DFT results

| formula | symmetry | theory | average Bader volume per Ca atom [Å3] | average Bader volume per Fe atom [Å3] | average Bader volume per Al atom [Å3] | average Bader volume per O atom [Å3] |
|---|---|---|---|---|---|---|
| Ca8Fe5Al3O20 | P1 | r²SCAN+U | 11.4 | 9.5 | 3.2 | 14.0 |